Computed values

amorphous HfO2 with 6.7 OH per 100 Å² of surface, reaction HfCl4 → HfCl3* + Cl* at a full inhibitor layer of trimethoxy(propyl)silane (bound by Si(nPr)(OMe)3 + H* → SiC5H13O2* + CH4O; 2.5 per nm²), less one molecule per cell,, in-plane cell area 1.19 nm², pressure of the gas 10 Pa
functional: transition-state theory on rev-vdW-DF2//r²SCAN+rVV10
remark: not checked against measurements; from a constrained structure, not a true saddle; one patch of a glass that a learned potential made; with estimated vibrations
log10 of the surface reaction rate constant relative to the adsorbed state, k in s⁻¹, T = 250 °C: 4.3

gaseous Mo(CO)2(NH3), name: amminedicarbonylmolybdenum
functional: ωB97M-V without VV10//ωB97X-D3(BJ)
remark: not checked against measurements; a ground state's spin is unsure
static electronic polarizability (α_xx + α_yy + α_zz)/3: 12.9 Å³

the gas-phase reaction La(OiPr)3 + H2O → La(OH)(OiPr)2 + iPrOH
functional: PBE0-D3(BJ)
remark: not checked against measurements; the saddle lies below the separated products; the reactants first form a complex; the barrier from the reactants' complex may be much higher
single-step enthalpy of the transition state relative to separated reactants at 298 K: -64.9 kJ/mol
activation entropy at 298 K and 1 bar for a single step, relative to separated reactants: -155 J/(mol K)

CH2C(C)CHO(ads) → CH2C(C)CO(ads) + H(ads) on the Ru(10-15) surface
functional: RPBE//rev-vdW-DF2
activation energy from the adsorbed reactant: 0.88 eV

gaseous GeO(OH), name: hydroxooxogermanium
functional: ωB97M-V//ωB97X-D3(BJ)
remark: not checked against measurements
ionization energy (adiabatic): 9.41 eV
vertical EA: 2.75 eV
electron affinity E(optimized neutral) − E(optimized anion): 2.97 eV
vertical detachment energy of the anion: 3.11 eV

dried amorphous SiO2, with strained, exposed Si and 1.4 free OH per nm², Hf atom (bonded to 3 N and 5 C, and to O of the surface) of intact adsorbed HfCp(NMe2)3, coverage 0.69 per nm²
functional: HSE06 ΔSCF on r²SCAN+rVV10 geometries
remark: not checked against measurements; one small patch, and a learned potential made the glass; the surface is metastable, as it has a lower form; partly dissociated, with a bond stretched by over 18%; less sure for a transition metal in a compound
shift in Hf 4f7/2 binding energy from that of Hf bound to 3 N and 5 C in tris(dimethylamido)cyclopentadienylhafnium vapour: 2.02 eV

bare Cu(111), RuO4 adsorbed on a full inhibitor layer of (dimethylamino)dimethyl(octyl)silane (bound by SiMe2(nOct)(NMe2) → SiC12H28N* + ½ H2; 1.3 per nm²), 1.48 nm² cell, gas at 10 Pa
functional: transition-state theory on optB88-vdW//r²SCAN+rVV10
remark: not checked against measurements; with estimated vibrations
log10 of the fractional coverage of physisorbed or chemisorbed intact molecules in equilibrium with the gas at 250 °C, not counting reactions: 0.0

bare anatase TiO2(101), etch step *OH + *OH → *O + H2O(g) (H2O forming from OH and a neighbouring OH; once the site has reacted with 2 HF), 1.16 nm² surface cell
functional: r²SCAN+rVV10
remark: not checked against measurements; other bonds change too; the initial surface may have a lower form
ΔE_r to the separated products at the best site found: 1.00 eV

process e⁻ + IrCl3(NH2) → IrCl3 + NH2⁻ (dissociative attachment, gas phase)
functional: B2GP-PLYP-D3(BJ)//ωB97X-D3(BJ)
remark: not checked against measurements; spin-contaminated
thermodynamic threshold energy at 0 K: 1.88 eV

HCO(ads) → CO(ads) + H(ads) on the Rh(111) surface
functional: harmonic transition-state theory on RPBE//rev-vdW-DF2
log10 k_fwd (s⁻¹) at 200 °C: 10.2
log10 k_fwd (s⁻¹) at 300 °C: 10.8
log10 k_fwd (s⁻¹) at 400 °C: 11.2
common logarithm of the rate constant of the back reaction in s⁻¹ per site, at 300 °C and unit coverages: -0.7

scandium trialuminide [Pm-3m]
functional: PBEsol on rescaled r²SCAN geometries
remark: not checked against measurements
area-normalized bulk ballistic conductance G_bal/A along [10-1] at room temperature: 0.576 ×10¹⁵ S/m²

vapor-phase conversion of NbBr5 and Al(CH3)2Cl into NbBr4Cl and Al(CH3)2Br by exchange of ligands
functional: PBE0-D3(BJ)//ωB97X-D3(BJ)
remark: not checked against measurements
enthalpy of reaction at 298 K: 1.2 kJ/mol

interstitial hydrogen close to the interface of a HfO2/SiO2 bilayer on (001)-oriented Si0.5Ge0.5 biaxially strained to the Si lattice constant, 6.7 Å into the Si0.5Ge0.5 from interface 1, the upper (001) face of Si0.5Ge0.5 against SiO2, bonded to 1 Ge + 1 Si at charge +1, bonded to 1 Si at charge -1
functional: HSE
remark: one site in one model; this method missed its lab check
isotropic hyperfine coupling constant A_iso of the 29Si nucleus with the most spin density, charge state 0: -138.0 MHz

exit-channel complex of the gas-phase ZrF4 + SiH2Cl2 → ZrClF3 + SiH2ClF ligand exchange, spin-zero state
functional: PW6B95-D3(BJ)//ωB97X-D3(BJ)
remark: not checked against measurements
ΔH(298 K) relative to separated reactants: -55.0 kJ/mol

wurtzite aluminium nitride [P6_3mc], point defect Li_Al, ground-state configuration in each charge state
functional: DD-r²SCAN
remark: not checked against measurements
minimum principal component of the elastic dipole tensor for q = 0 (positive = expansive): 4.1 eV
second-largest principal component of the elastic dipole tensor for charge state 0 (positive if the defect expands the lattice): 5.9 eV
largest principal value of the elastic dipole tensor in charge state 0 (positive for lattice expansion): 9.1 eV

one Cr atom on defect-free freestanding single-layer InSe
functional: rev-vdW-DF2 on r²SCAN+rVV10 geometries
remark: the same calculation in r2SCAN+rVV10 missed its lab check; the top is a crossing of two electronic states
E_TS − E_free atom for penetration through the sheet: -0.93 eV